Simulation summary

| formula | symmetry | case | theory | remark | result |
|---|---|---|---|---|---|
| Ti5Rh | P4/mmm | - | r²SCAN | - | ρ_ph(300 K) in the ab plane 46.90 uOhm cm; c-axis electron-phonon resistivity at 300 K 157.0 uOhm cm; electron-phonon mass enhancement parameter λ 1.119; electronic mean free path at T = 300 K 1.911 nm |
| Sc2GaAlN4 | P2/m | - | GGA-PBEsol | doubtful | ε(0) 37.4 |
| In2S3 | Pbcn | - | MACE-MPA-0 (machine-learned potential) | - | lowest zone-center optical phonon frequency (negative if imaginary) 55.48 cm^-1 |
| GaAl4AsSb4 | R3m | -3% biaxial strain parallel to (0001) | HSE | - | theoretical energy gap 0.59 eV |